Computed values

## slab model of the monoclinic Hf₀.₅Zr₀.₅O₂ (011) surface (P21/c, free-standing, 8 cation layers), Hf and Zr occupying alternate planes, +3% equibiaxial strain, adsorbate-free
r2SCAN+rVV10 results
remark: not checked against measurements
eff. coordination no., cation layer 7 from the higher-vacuum-level side: 6.2
eff. coordination no., cation layer 8 from the higher-vacuum-level side: 5.0

## unsupported (011) nanosheet comprising 8 cationic layers of orthorhombic Pca21-ZrO₂, substitutional N (positive side) and F (negative side) on O sites, 1 of each per 38 Å², polar c-axis
r2SCAN+rVV10 results
remark: not checked against measurements
CN_eff (cation layer 7 from the polarization's positive face): 6.8
CN_eff (cation layer 8 from the polarization's positive face): 5.2

## unsupported (011) nanosheet comprising 8 cationic layers of orthorhombic Pca21-HfO₂, polar axis along c, 4 H₂O adsorbed on each surface and 1 H⁺ transferred from the positive to the negative surface per 37 Å² cell
r2SCAN+rVV10 results
remark: not checked against measurements
CN_eff (cation layer 7 from the polarization's positive face): 6.8
CN_eff (cation layer 8 from the polarization's positive face): 6.6

## a free-standing (110) film of 18 cation layers cut from anatase (I41/amd) TiO2, bare
r2SCAN+rVV10 results
remark: not checked against measurements
effective coordination number (ECoN) of cation layer 7, counted from the surface (average of the two surfaces): 6.0
effective coordination number (ECoN) of cation layer 8, counted from the surface (average of the two surfaces): 6.0
effective coordination number (ECoN) of cation layer 9, counted from the surface (average of the two surfaces): 6.0

## (0001)-cut slab of B4 (wurtzite, P63mc) ZnO with 7 cationic layers and vacuum on both sides, before adsorption
r2SCAN+rVV10 results
remark: not checked against measurements
CN_eff (cation layer 7 from the polarization's positive face): 3.7

## 8-cation-layer CeO₂(110) slab (fluorite, Fm-3m) in vacuum, 42 Å² surface cell, 1 H₂O added to each of the top and bottom faces
r2SCAN+rVV10 results
remark: not checked against measurements; sensitive to the arrangement of H
eff. coordination no., cation layer 7 from the higher-vacuum-level side: 7.8
eff. coordination no., cation layer 8 from the higher-vacuum-level side: 6.0